DFT results

## methylated amorphous SiO2 (a model of SiOCH), with 2.8 Si-CH3 and 1.4 OH per nm², carrying the product of O-H* + Ru(C6H6)(chd) → O-Ru(C6H6)(chd·H)*, H2 adsorbed, 1.45 nm² cell
transition-state theory on ωB97M-V//r²SCAN+rVV10 results
remark: not checked against measurements; one patch of a glass that a learned potential made; the slab may have a lower form
log10 of the rate coefficient for molecular desorption in s⁻¹ at 150 °C: 12.9
log10 of the rate coefficient for molecular desorption in s⁻¹ at 250 °C: 12.9
log10 of the rate coefficient for molecular desorption in s⁻¹ at 350 °C: 12.8
log10 of the rate coefficient for molecular desorption in s⁻¹ at 450 °C: 12.8

## Si(100)-(2×1), with one Cl on each dimer atom, MoO2Cl2 adsorbed, 1.18 nm² cell
transition-state theory on optB88-vdW//r²SCAN+rVV10 results
remark: not checked against measurements
log10 of the rate coefficient for molecular desorption in s⁻¹ at 150 °C: 12.9

## bare Ru(0001) surface, tetrakis(dimethylamido)hafnium adsorbed on a full inhibitor layer of methoxytrimethylsilane (bound by SiMe3(OMe) → SiC4H11O* + ½ H2; 2.5 per nm²), 1.57 nm² cell
transition-state theory on optB88-vdW//r²SCAN+rVV10 results
remark: not checked against measurements; with estimated vibrations
log10 of the rate coefficient for molecular desorption in s⁻¹ at 150 °C: 9.8
log10 of the rate coefficient for molecular desorption in s⁻¹ at 250 °C: 11.6
log10 of the rate coefficient for molecular desorption in s⁻¹ at 350 °C: 12.8

## bare TiN(100), tricarbonyl(2,3-dimethylbutadiene)ruthenium adsorbed on a full inhibitor layer of 3-hexyne (bound by hexyne → C6H9* + ½ H2; 2.8 per nm²), 1.78 nm² cell
transition-state theory on r²SCAN+rVV10 results
remark: not checked against measurements; its electronic state is in doubt; with estimated vibrations
log10 of the rate coefficient for molecular desorption in s⁻¹ at 150 °C: 11.7